Computed values

- Mo3ReS5Se3 in Pm: DFT-LDA density of states within about 0.4 eV of the Fermi energy 0.251 states/eV per atom
- C15 HfZn2, vanadium-for-Hf substitution, 1 in 8: DFT-LDA density of states within about 0.4 eV of the Fermi energy 0.777 states/eV per atom, spin polarization P close to the Fermi level -11.84 %, total spin magnetic moment of the cell 3.453 μB, highest spin magnetic moment among all atomic sites 2.364 μB
- delta3-molybdenum mononitride, vanadium-for-Mo substitution (site 2 of 2), 1 in 16: DFT-LDA density of states within about 0.4 eV of the Fermi energy 0.420 states/eV per atom
- Cu6GaSn in P-6m2, neutral Ga-on-Cu antisite (site 1 of 2), 24-atom cell: DFT (r2SCAN) density of states within about 0.4 eV of the Fermi energy 0.259 states/eV per atom
- TiVWMoS8 in Pmm2: PBE+D3(BJ) (remark: doubtful: the average over energy may be far from the value at the Fermi level itself, and can even change the other way) density of states within about 0.4 eV of the Fermi energy 0.486 states/eV per atom
- Fe3Ni20B6 in Fm-3m: DFT (PBE) (remark: doubtful: the average over energy may be far from the value at the Fermi level itself, and can even change the other way) density of states within about 0.4 eV of the Fermi energy 0.804 states/eV per atom, spin polarization P close to the Fermi level -27.27 %
- GeSi2C2Sn in P3m1, neutral C_{Ge}, 24-atom cell: DFT (r2SCAN) density of states within about 0.4 eV of the Fermi energy 0.107 states/eV per atom
- Ni3Pd5Ag2Cu2In4 in Cm: DFT (PBEsol) density of states within about 0.4 eV of the Fermi energy 0.484 states/eV per atom, ΔE_mix vs. Pm Ni4AgCuIn2 and Pm Pd4AgCuIn2 11.79 meV/atom